Simulation summary

Q: What does r2SCAN+rVV10 give for the band of the O-H stretch of weakly hydrogen-bonded OH bonded to Si (the higher in wavenumber of 2 such; one mode per cell) at the reacting site before the step Hf-O-H* + HfCl4 → Hf-O-HfCl3* + HCl (earlier: HfCl4 binds at O-H and loses Cl as HCl, then H2O replaces the grafted group's Cl with OH, releasing HCl (three times)) on α-cristobalite SiO$_{2}$(101) with a single-silanol density of 4.9 nm⁻² (slab model with a cell area of 1.6 nm²) (remark: such values missed their lab check in r2SCAN+rVV10)?
A: The harmonic vibrational frequency is 3747 cm⁻¹ and the harmonic frequency ω of the deuterated analog (D for H) is 2729 cm⁻¹.

Task: estimate the r2SCAN+rVV10 result for the band of the bend of SiH bonded to three Si (4 modes per cell) at the reacting site before the step BH3(g) → BH2* + H* (at two bonded surface atoms (bare Si and bare Si)) on Si(110) surface with all other sites capped by H (slab model with a cell area of 1.3 nm²).
Answer: harmonic vibrational frequency (intensity-weighted average) 625 cm⁻¹ and harmonic frequency ω of the deuterated analog (D for H) 466 cm⁻¹

Q: What does r2SCAN+rVV10 give for a gain peak (mostly the O-H stretch of weakly hydrogen-bonded OH bonded to two Hf) in the infrared difference spectrum (after less before, reacting groups only, field normal to the surface, 20 cm-1 line width) of the step OH* + aniline → NHPh* + H2O on hydroxylated ($\bar{1}$11) surface of monoclinic HfO$_{2}$ with 2.3 terminal OH/nm² and 2.3 bridging OH/nm² (slab model with a cell area of 1.3 nm²) (remark: such values missed their lab check in r2SCAN+rVV10; the product may have lower forms)?
A: The harmonic vibrational frequency is 3588 cm⁻¹.

Q: What does rev-vdW-DF2 give for the band of the C-H stretch of CH3 bonded to N (the 2nd highest in wavenumber of 4 such; one mode per cell) at the reacting site after the step N-H* + Hf(NEtMe)4 → N-Hf(NEtMe)3* + HNEtMe on β-Si$_{3}$N$_{4}$(0001) with NH$_{2}$ and NH coverages of 6.0 and 6.0 nm⁻² (slab model with a cell area of 1.5 nm²) (remark: such values missed their lab check in r2SCAN+rVV10; the product may have lower forms)?
A: The harmonic vibrational frequency is 2995 cm⁻¹.